At the DFT-r2SCAN level, a (110) film of PdNi3 (about 8 Å thick ({111} on the underlying cubic axes), with Pt for the outermost Pd) shows a magnetic moment of 0.72 μB/atom.

According to DFT (LDA), the (111) L12 MnNi3 surface [Pm-3m] (8.1 Å film) has a magnetic moment of 1.15 μB/atom.

According to DFT-PBE, a (111) film of CuNi3 (about 8 Å thick, with Pt for the outermost Cu) has a magnetic moment of 0.45 μB/atom.

At the PBE+U level, the (001) monoclinic nickel(II) tungstate surface (5.0 Å film) shows a magnetic moment of 0.33 μB/atom.

According to optB86b-vdW, NbCrN2 [P3m1] has a magnetic moment of 0.36 μB/atom.

According to DFT-PBE, the (010) CoFe surface [Cmmm] (6.0 Å film) has a magnetic moment of 2.22 μB/atom.

According to DFT-PBEsol, the (100) Co3Ag surface [Pmmn] (6.2 Å film) has a magnetic moment of 1.34 μB/atom.

At the DFT-PBEsol level, Hf3VN4 [Cmmm] shows a magnetic moment of 0.13 μB/atom.

According to DFT-PBE, CuInF4 [Cmmm] has a magnetic moment of 0.03 μB/atom.

At the DFT-r2SCAN level, the (10-10) MnPdGe surface [P-62m] (16.0 Å film) shows a magnetic moment of 1.21 μB/atom.

According to DFT-PBE, Ag2FeNi3O8 [R-3m] (remark: doubtful) has a magnetic moment of 0.00 μB/atom.

According to DFT-PBEsol, RuNbO4 [F222] has a magnetic moment of 0.04 μB/atom.

According to DFT-PBE, the (110) surface of TiMnZnPb [Pmm2] (7.1 Å film) (remark: doubtful) has a magnetic moment of 0.62 μB/atom.

According to DFT-r2SCAN, EuAg5 [P6/mmm] has a magnetic moment of 1.22 μB/atom.

According to DFT-PBE, YMn6Si4Ge2 [P6/mmm] has a magnetic moment of 0.86 μB/atom.

At the DFT-PBE level, Cr2VTe4 [C2/m] shows a magnetic moment of 1.28 μB/atom.